Crystal  Symmetry  Method  Remark  Formation energy [eV/atom]
ZnSnN₂ (zinc tin nitride)  P2₁/c, #14  SevenNet-l3i5 (machine-learned potential)  -  0.06
ScB₂As₃  P-3m1, #164  DFT-LDA  doubtful: it includes the strain energy of another functional's geometry  0.08
ordered CoGe₁.₇₅Si₀.₂₅  C2, #5  r2SCAN meta-GGA  doubtful: it includes the strain energy of another functional's geometry  -0.06
BaCaHf₂O₆  P4/mmm, #123  r2SCAN meta-GGA  doubtful: it includes the strain energy of another functional's geometry  -3.66
CoCdB₂  Amm2, #38  DFT (PBE)  -  0.29
Hf3CrN4  C2/m  DFT (PBEsol)  doubtful  -1.51
VNbO₄  Cmmm, #65  DFT (PBEsol)  -  -2.59
Ag₃In₃AuSb  Pmm2, #25  DFT (PBE)  doubtful: it includes the strain energy of another functional's geometry  0.03
Ta₃Si₅  P4/mmm, #123  MS2  doubtful: it includes the strain energy of another functional's geometry  0.23
LaMg₂Al₃  P6/mmm, #191  MACE-MPA-0 (machine-learned potential)  -  -0.20
Sr₄As₂O  I4/mmm, #139  LAK  doubtful: it includes the strain energy of another functional's geometry  -1.78
Mo3Se4Te2  P-3m1  rev-vdW-DF2  -  -0.33